Relaxed structures from a DFT study of S substituting for Cu at the Σ9 (221)[1-10] symmetric tilt grain boundary in fcc Cu; one S atom per 0.39 nm² of boundary, pulled along its normal at 0 K with the lateral lattice held, 80-site bicrystal 5.1 Å across at its narrowest with boundaries 12 Å apart

They can include metastable forms, forms that only their symmetry keeps from distorting, and reference structures, such as a clean host or a free molecule. Many lattices were held, and may come from another functional. Learned potentials proposed many of the starting structures, and made any amorphous part.

A periodic cell (78 Cu and 2 S atoms), relaxed in RPBE with the lattice held, which leaves a tensile stress of 6.7 GPa along z:
80
Lattice="5.2044 0 0 2.6022 7.8066 0 0 0 28.0636" pbc="T T T"
S 5.217 1.448 0.027
Cu 2.597 7.038 0.576
Cu 1.285 2.834 1.605
Cu 3.916 2.833 1.6
Cu 2.597 5.04 2.146
Cu 5.2 5.108 2.139
Cu 3.887 7.241 2.92
Cu 6.512 7.239 2.915
Cu 2.599 1.621 3.539
Cu 5.198 1.609 3.569
Cu 1.294 3.812 4.089
Cu 3.9 3.811 4.091
Cu 2.596 5.978 4.783
Cu 5.198 5.986 4.762
Cu 1.3 0.376 5.438
Cu 3.892 0.372 5.432
Cu 5.198 2.582 6.049
Cu 2.596 2.587 6.061
Cu 3.898 4.767 6.676
Cu 6.496 4.764 6.676
Cu 2.599 6.946 7.337
Cu 5.197 6.943 7.338
Cu 1.295 1.322 7.963
Cu 3.897 1.317 7.951
Cu 2.601 3.532 8.581
Cu 5.193 3.527 8.575
Cu 6.499 5.731 9.23
Cu 3.897 5.724 9.251
Cu 2.593 0.093 9.921
Cu 5.199 0.091 9.923
Cu 1.294 2.294 10.443
Cu 3.894 2.283 10.474
Cu 2.583 4.471 11.098
Cu 5.208 4.468 11.093
Cu 3.896 6.602 11.874
Cu 6.498 6.67 11.867
Cu 2.578 1.069 12.413
Cu 5.209 1.07 12.409
Cu 6.498 4.672 13.436
S 1.276 2.457 13.986
Cu 2.587 6.886 14.161
Cu 5.202 6.884 14.163
Cu 3.893 5.434 15.858
Cu 6.498 5.488 15.906
Cu 2.583 2.989 15.966
Cu 5.188 2.979 15.976
Cu 1.292 0.385 16.142
Cu 3.894 0.416 16.205
Cu 2.602 6.613 17.833
Cu 5.189 6.612 17.839
Cu 3.887 4.048 17.979
Cu 6.494 4.101 18.037
Cu 2.593 1.623 18.188
Cu 5.2 1.62 18.19
Cu 3.893 7.76 19.821
Cu 6.5 7.762 19.827
Cu 2.599 5.27 20.03
Cu 5.186 5.256 20.025
Cu 1.297 2.783 20.24
Cu 3.898 2.789 20.242
Cu 2.595 1.109 21.834
Cu 5.197 1.115 21.836
Cu 6.493 6.433 22.048
Cu 3.906 6.447 22.052
Cu 2.596 3.942 22.251
Cu 5.203 3.944 22.256
Cu 1.293 2.277 23.888
Cu 3.9 2.275 23.888
Cu 2.599 7.604 24.039
Cu 5.206 7.657 24.098
Cu 3.907 5.091 24.239
Cu 6.494 5.09 24.245
Cu 2.599 3.482 25.873
Cu 5.201 3.511 25.937
Cu 1.304 0.917 26.102
Cu 3.909 0.908 26.111
Cu 2.598 6.219 26.171
Cu 5.203 6.272 26.219
Cu 3.893 4.824 27.913
Cu 6.508 4.823 27.915

A periodic cell (78 Cu and 2 S atoms), relaxed in RPBE with the lattice held, which leaves a tensile stress of 8.9 GPa along z:
80
Lattice="5.2044 0 0 2.6022 7.8066 0 0 0 28.8153" pbc="T T T"
S 5.219 1.372 0
Cu 2.601 6.983 0.624
Cu 1.277 2.773 1.68
Cu 3.926 2.776 1.685
Cu 2.599 4.983 2.2
Cu 5.203 5.053 2.2
Cu 3.887 7.183 3.049
Cu 6.52 7.179 3.043
Cu 2.602 1.585 3.662
Cu 5.201 1.574 3.698
Cu 1.298 3.786 4.204
Cu 3.902 3.786 4.206
Cu 2.598 5.948 4.94
Cu 5.202 5.957 4.915
Cu 1.302 0.36 5.597
Cu 3.894 0.356 5.592
Cu 2.598 2.579 6.226
Cu 5.2 2.573 6.216
Cu 3.9 4.762 6.86
Cu 6.497 4.759 6.861
Cu 5.197 6.948 7.526
Cu 2.6 6.952 7.525
Cu 1.296 1.33 8.173
Cu 3.898 1.325 8.163
Cu 2.601 3.547 8.796
Cu 5.193 3.543 8.791
Cu 6.5 5.763 9.445
Cu 3.896 5.754 9.472
Cu 2.593 0.118 10.183
Cu 5.198 0.118 10.186
Cu 1.294 2.329 10.691
Cu 3.893 2.318 10.727
Cu 2.578 4.532 11.343
Cu 5.211 4.528 11.337
Cu 3.895 6.656 12.189
Cu 6.499 6.727 12.189
Cu 2.57 1.127 12.705
Cu 5.219 1.13 12.709
Cu 6.496 4.725 13.758
S 1.277 2.53 14.386
Cu 2.591 6.913 14.536
Cu 5.2 6.914 14.538
Cu 3.894 5.49 16.336
Cu 6.5 5.525 16.339
Cu 2.577 2.974 16.434
Cu 5.197 2.973 16.439
Cu 1.294 0.351 16.634
Cu 3.896 0.392 16.691
Cu 2.598 6.6 18.362
Cu 5.195 6.598 18.368
Cu 3.89 4.049 18.464
Cu 6.497 4.113 18.522
Cu 2.596 1.616 18.684
Cu 5.202 1.615 18.682
Cu 3.895 7.77 20.375
Cu 6.502 7.774 20.384
Cu 5.191 5.244 20.576
Cu 2.601 5.26 20.579
Cu 1.299 2.773 20.765
Cu 3.901 2.775 20.77
Cu 2.597 1.114 22.435
Cu 5.199 1.118 22.44
Cu 6.498 6.436 22.627
Cu 3.908 6.451 22.631
Cu 2.598 3.922 22.822
Cu 5.205 3.925 22.831
Cu 1.295 2.275 24.524
Cu 3.902 2.273 24.523
Cu 2.603 7.584 24.682
Cu 5.209 7.648 24.74
Cu 3.905 5.097 24.838
Cu 6.501 5.095 24.844
Cu 2.601 3.5 26.515
Cu 5.203 3.539 26.576
Cu 1.3 0.915 26.766
Cu 3.92 0.91 26.772
Cu 2.6 6.175 26.864
Cu 5.205 6.21 26.869
Cu 3.898 4.791 28.667
Cu 6.508 4.791 28.67

A periodic cell (78 Cu and 2 S atoms), relaxed in RPBE with the lattice held, which leaves a tensile stress of 6.8 GPa along z:
80
Lattice="5.2044 0 0 2.6022 7.8066 0 0 0 29.567" pbc="T T T"
Cu 7.215 6.303 0.751
Cu 2.012 2.941 1.843
Cu 4.615 2.927 1.811
Cu 3.321 5.008 2.487
Cu 5.909 5.009 2.491
Cu 4.615 7.124 3.217
Cu 7.216 7.125 3.205
Cu 0.713 1.513 3.696
Cu 3.313 1.514 3.693
Cu 2.014 3.632 4.416
Cu 4.614 3.644 4.382
Cu 3.316 5.793 5.053
Cu 5.913 5.794 5.056
Cu 2.013 0.203 5.646
Cu 4.616 0.203 5.64
Cu 3.319 2.343 6.311
Cu 5.914 2.346 6.312
Cu 2.015 4.49 6.958
Cu 4.617 4.486 6.959
Cu 3.318 6.679 7.535
Cu 5.92 6.676 7.538
Cu 2.013 1.02 8.188
Cu 4.624 1.018 8.196
Cu 3.319 3.142 8.86
Cu 5.921 3.147 8.889
Cu 2.019 5.374 9.423
Cu 4.621 5.372 9.423
Cu 3.321 7.552 10.104
Cu 5.921 7.564 10.081
Cu 2.019 1.835 10.885
Cu 4.62 1.836 10.885
Cu 3.319 4.046 11.251
Cu 5.923 4.052 11.314
Cu 4.619 6.185 11.902
Cu 7.226 6.185 11.9
Cu 0.719 0.397 12.831
Cu 3.322 0.357 12.84
Cu 5.925 5.891 14.108
Cu 7.246 7.781 15.246
Cu 4.607 7.781 15.251
S 5.897 4.143 15.573
Cu 5.935 6.052 16.887
Cu 3.33 6.064 16.996
Cu 2.029 3.287 17.239
Cu 4.59 3.272 17.25
Cu 0.723 0.812 17.42
Cu 3.321 0.845 17.434
Cu 4.633 6.908 19.04
Cu 7.218 6.914 19.032
Cu 3.315 4.46 19.206
Cu 5.919 4.486 19.239
Cu 2.026 1.981 19.434
Cu 4.627 1.968 19.444
Cu 0.72 0.232 21.017
Cu 3.321 0.217 21.032
Cu 2.022 5.533 21.252
Cu 4.615 5.521 21.265
Cu 3.325 3.053 21.481
Cu 5.927 3.059 21.47
Cu 2.016 1.297 23.041
Cu 4.619 1.293 23.051
Cu 3.327 6.639 23.256
Cu 5.92 6.624 23.269
Cu 2.021 4.148 23.488
Cu 4.622 4.132 23.501
Cu 3.314 2.387 25.07
Cu 5.919 2.401 25.062
Cu 4.629 7.687 25.316
Cu 7.228 7.669 25.282
Cu 5.927 5.245 25.5
Cu 3.311 5.251 25.491
Cu 2.022 3.502 27.1
Cu 4.619 3.529 27.112
Cu 0.76 1.109 27.243
Cu 3.31 1.095 27.256
Cu 4.612 6.039 27.563
Cu 7.212 6.047 27.664
S 4.652 0.236 28.894
Cu 3.325 4.245 29.365
Cu 5.909 4.244 29.366

A periodic cell (78 Cu and 2 S atoms), relaxed in RPBE with the lattice held, which leaves a tensile stress of 9.4 GPa along z:
80
Lattice="5.2044 0 0 2.6022 7.8066 0 0 0 27.6877" pbc="T T T"
Cu 2.209 0.397 0.834
Cu 3.89 2.833 1.374
Cu 1.273 2.902 1.375
Cu 5.177 5.172 1.714
Cu 2.584 5.06 1.838
Cu 6.434 7.2 2.754
Cu 3.842 7.146 2.878
Cu 2.566 1.591 3.299
Cu 5.173 1.612 3.413
Cu 3.879 3.845 3.87
Cu 6.472 3.844 3.873
Cu 2.557 5.969 4.678
Cu 5.179 5.962 4.708
Cu 1.282 0.387 5.336
Cu 3.88 0.383 5.309
Cu 2.588 2.587 5.899
Cu 5.188 2.591 5.922
Cu 3.886 4.752 6.596
Cu 6.498 4.751 6.592
Cu 2.596 6.956 7.246
Cu 5.209 6.955 7.242
Cu 1.304 1.312 7.91
Cu 3.904 1.315 7.935
Cu 2.612 3.518 8.525
Cu 5.21 3.513 8.5
Cu 3.916 5.744 9.13
Cu 6.537 5.736 9.16
Cu 0.02 0.058 9.957
Cu 2.613 0.057 9.962
Cu 1.32 2.289 10.421
Cu 3.926 2.308 10.535
Cu 5.252 4.557 10.961
Cu 2.661 4.504 11.083
Cu 6.513 6.646 11.991
Cu 3.921 6.538 12.11
Cu 5.22 0.995 12.456
Cu 2.604 1.069 12.462
Cu 4.279 3.489 13
S 1.081 2.604 13.937
Cu 2.54 6.961 14.441
Cu 5.159 6.98 14.457
Cu 6.434 4.836 15.28
Cu 3.835 4.886 15.315
Cu 2.527 2.64 15.945
Cu 5.093 2.631 15.968
Cu 3.836 0.42 16.532
Cu 1.24 0.414 16.552
Cu 2.537 6.103 17.181
Cu 5.155 6.104 17.199
Cu 3.849 3.913 17.847
Cu 6.456 3.936 17.877
Cu 2.568 1.732 18.466
Cu 5.168 1.729 18.477
Cu 3.874 7.372 19.148
Cu 6.481 7.375 19.164
Cu 2.588 5.208 19.782
Cu 5.181 5.203 19.785
Cu 1.297 3.027 20.422
Cu 3.898 3.027 20.437
Cu 2.605 0.869 21.077
Cu 5.207 0.869 21.091
Cu 3.923 6.5 21.729
Cu 6.518 6.495 21.732
Cu 2.623 4.328 22.35
Cu 5.232 4.33 22.366
Cu 1.335 2.167 23.037
Cu 3.935 2.165 23.048
Cu 2.649 7.767 23.636
Cu 5.256 7.789 23.668
Cu 3.95 5.599 24.314
Cu 6.567 5.601 24.333
Cu 2.667 3.477 24.983
Cu 5.263 3.483 24.962
Cu 1.409 1.266 25.546
Cu 3.976 1.257 25.566
Cu 5.269 6.817 26.2
Cu 2.67 6.868 26.235
Cu 3.944 4.723 27.058
Cu 6.563 4.742 27.073
S 5.422 1.295 27.577

A periodic cell (78 Cu and 2 S atoms), relaxed in RPBE with the lattice held, which leaves a tensile stress of 9.9 GPa along z:
80
Lattice="5.2044 0 0 2.6022 7.8066 0 0 0 29.1912" pbc="T T T"
Cu 2.599 6.956 0.654
Cu 1.27 2.739 1.718
Cu 3.926 2.741 1.725
Cu 2.597 4.949 2.22
Cu 5.201 5.019 2.222
Cu 3.883 7.139 3.119
Cu 6.519 7.135 3.113
Cu 2.6 1.557 3.72
Cu 5.2 1.546 3.756
Cu 1.296 3.765 4.256
Cu 3.9 3.764 4.259
Cu 2.597 5.921 5.027
Cu 5.2 5.929 5
Cu 1.3 0.344 5.674
Cu 3.893 0.34 5.67
Cu 2.596 2.566 6.305
Cu 5.198 2.56 6.295
Cu 3.899 4.747 6.958
Cu 6.495 4.745 6.96
Cu 2.599 6.946 7.617
Cu 5.195 6.943 7.619
Cu 1.293 1.325 8.278
Cu 3.895 1.321 8.268
Cu 2.599 3.545 8.905
Cu 5.192 3.54 8.901
Cu 6.498 5.769 9.549
Cu 3.894 5.761 9.577
Cu 2.591 0.122 10.314
Cu 5.196 0.121 10.318
Cu 1.292 2.34 10.818
Cu 3.892 2.328 10.855
Cu 2.575 4.556 11.464
Cu 5.21 4.554 11.456
Cu 3.892 6.675 12.353
Cu 6.497 6.745 12.354
Cu 2.566 1.144 12.845
Cu 5.222 1.15 12.857
Cu 6.49 4.743 13.924
S 1.267 2.566 14.608
Cu 2.588 6.922 14.728
Cu 5.196 6.925 14.73
Cu 3.889 5.519 16.578
Cu 6.495 5.547 16.564
Cu 2.565 2.976 16.673
Cu 5.192 2.976 16.677
Cu 1.288 0.35 16.882
Cu 3.89 0.394 16.94
Cu 2.59 6.604 18.624
Cu 5.191 6.601 18.631
Cu 3.884 4.058 18.713
Cu 6.491 4.125 18.77
Cu 2.591 1.625 18.938
Cu 5.197 1.623 18.936
Cu 3.89 7.782 20.649
Cu 6.496 7.785 20.66
Cu 5.187 5.249 20.85
Cu 2.596 5.263 20.852
Cu 1.295 2.777 21.033
Cu 3.897 2.779 21.039
Cu 2.591 1.121 22.73
Cu 5.194 1.123 22.737
Cu 6.494 6.445 22.917
Cu 3.903 6.46 22.919
Cu 2.595 3.924 23.108
Cu 5.202 3.928 23.118
Cu 1.292 2.28 24.832
Cu 3.898 2.277 24.831
Cu 2.599 7.583 24.999
Cu 3.901 5.107 25.138
Cu 6.501 5.105 25.144
Cu 5.206 7.65 25.058
Cu 2.599 3.507 26.827
Cu 5.201 3.548 26.883
Cu 1.295 0.926 27.091
Cu 3.921 0.925 27.096
Cu 2.598 6.159 27.205
Cu 5.204 6.188 27.192
Cu 3.897 4.778 29.035
Cu 6.506 4.778 29.037
S 5.218 1.325 29.164
